{"compound": "ScLaAl2Si2", "space_group": "P-3m1", "method": "hybrid DFT (HSE06)", "remark": "without LO-TO splitting", "highest Γ-point phonon frequency [cm-1]": 453}
{"compound": "Fr4ZnP2", "space_group": "R-3m", "method": "HISS+SOC", "remark": "without LO-TO splitting", "highest Γ-point phonon frequency [cm-1]": 414}